Simulation summary

amorphous InGaZnO$_4$, In atom (bonded to 5 O; 2.87 Å from the defect) at an O vacancy (charge 0; the missing O was bonded to 1 In, 1 Ga and 1 Zn; nearest metals Zn at 1.7 Å, Ga at 1.7 Å, In at 2.5 Å, Ga at 2.6 Å and In at 2.9 Å)
functional: HSE06 on r2SCAN geometries
remark: such values missed their lab check, which had only other elements; a learned potential made the glass; includes a lasting rearrangement of the glass
C_Q (e²qQ/h) of ¹¹⁵In: -255 MHz